Ba2HfZrO6 [Fm-3m], -3% biaxial strain in the (001) plane; r2SCAN meta-GGA; frequency of the lowest Γ-point optical mode (negative values denote imaginary frequencies) -108.8 cm⁻¹
Mg2Pd3Sn2 [R3m]; DFT (PBEsol); frequency of the lowest Γ-point optical mode (negative values denote imaginary frequencies) 64.06 cm⁻¹; phonon-limited basal-plane resistivity at 300 K 11.35 uOhm cm; 300 K lattice-scattering resistivity along c 15.59 uOhm cm; electron-phonon interaction constant lambda 0.388; electronic MFP λe (T = 300 K) 11.12 nm
Ag2MgS4Sn [P-42m], -2% isotropic strain within the (001) plane; PET-OMat-S (machine-learned potential); frequency of the lowest Γ-point optical mode (negative values denote imaginary frequencies) 28.29 cm⁻¹
CSe [Pnma]; HSE06+D3; frequency of the lowest Γ-point optical mode (negative values denote imaginary frequencies) -25.82 cm⁻¹